Calculations on Ra2CeOsO6 [No. 225] with r2SCAN yield a formation energy of -2.67 eV per atom.

With r2SCAN, we obtain for ZrRh2 [No. 62] a net magnetic moment of 0.00 μB per atom.

Calculations on the (100) face of CeZr2N4 [No. 62] with r2SCAN yield a surface energy of 1.55 J/m².

With r2SCAN, we obtain for Sr5Cu12HgSi6Se24 [No. 5] a bulk modulus of 34 GPa.

Calculations on the (001) face of MgGaAlO4 [No. 74] with r2SCAN yield an ionization potential of 8.38 eV.

Calculations on GeS [No. 62] with r²SCAN+rVV10 yield a formation energy of -0.27 eV per atom. Measurements on GeS (orthorhombic, Pnma) find a formation enthalpy of -69 kJ/mol.

With optB86b-vdW, we obtain for the (0001) face of TaNbTe2S2 [No. 164] a surface energy of 0.22 J/m².

With HSE06, we obtain for Ac4Ga2AsN5 [No. 15] a calculated least direct gap of 1.98 eV and a calculated band gap with spin-orbit coupling of 1.60 eV.

With DD-r²SCANH with spin-orbit coupling, we obtain for InAlSb2 [No. 122] a calculated band gap of 1.23 eV.

Calculations on the (112) face of TaNb [No. 131] with r2SCAN yield a work function of 4.08 eV.

Calculations on the (001) surface of ZrP2 [P4/nmm] with r2SCAN yield a work function of 5.70 eV.

Calculations on W3Co2C [P4132] with r2SCAN yield a formation energy of 0.09 eV per atom.

Calculations on AcPdTl [No. 189] with r2SCAN yield a shear modulus of 23 GPa and a Young's modulus of 62 GPa.

With r2SCAN, we obtain for Hf2Zr2TiC3N2 [C2/m] a density of 9.05 g/cm³, an energy above competing phases of 41 meV/atom, a cohesive energy of 7.53 eV/atom and a states at Fermi level of 0.23 per eV per atom.

Calculations on Ba31O30(OH)Br [No. 5] with r2SCAN yield a calculated band gap of 2.48 eV.

With RPBE, we obtain for RbMoO3 [No. 221] (compare: mixture) a volume in RPBE of 13.08 Å³ per atom and a formation energy in RPBE of -1.706 eV per atom.

With r²SCAN+U+rVV10, we obtain for the (120) face of KVO3 [No. 57] an ionization potential of 7.19 eV.

Calculations on Ti9Be4C9 [R-3m] with r2SCAN yield a bulk modulus of 239 GPa.

Calculations on Gd2Zr2O7 [No. 227] with r²SCAN, with HSE06's ε∞ yield a static dielectric constant of 39.2. In experiments on Gd2Zr2O7 (Fd-3m), the static permittivity is 33 (pyrochlore).

With r²SCAN+rVV10, we obtain for the (110) face of Na2CdTiSe4 [No. 7] a surface energy of 0.35 J/m².

Calculations on Li4Mg2HfZr3N8 [No. 166] with r2SCAN yield a net magnetic moment of 0.00 μB per atom.

With r²SCAN+rVV10, we obtain for InV3O6 [No. 12] a formation energy of -2.30 eV per atom.

With r2SCAN, we obtain for Sr4Zr4O11 [No. 6] a net magnetic moment of 0.00 μB per atom.

Calculations on Mg2RhSb3O10(OH)2 [No. 2] with PBEsol yield a formation energy of -1.56 eV per atom.

Calculations on LuAlTeS2 [R-3m] with HSE06+D3 yield a volume of 25.5 Å³ per atom.

With r²SCAN+rVV10, we obtain for the (010) face of AlSeI [No. 62] a surface energy of 0.11 J/m².

Calculations on the (0001) face of Ti4Ta2Ge3C4 [No. 187] with r2SCAN yield a surface energy of 1.43 J/m².

With r2SCAN, we obtain for YAg4SnSb2Te8 [No. 12] a formation energy of -0.35 eV per atom.

Calculations on the (010) face of NiGa16TiSn6O40 [No. 1] (nonmagnetic calculation) with r2SCAN yield a surface energy of 1.06 J/m².

Calculations on CuP2O6 [No. 13] with HSE06 yield a calculated band gap of 4.44 eV.

With r²SCAN+rVV10, we obtain for LiCuSiS3 [Cc] a volume of 18.0 Å³ per atom.

With r²SCAN+rVV10, we obtain for the (10-13) face of Ga2GeTe2 [No. 164] (remark: perhaps lowered by a distortion) a surface energy of 0.74 J/m².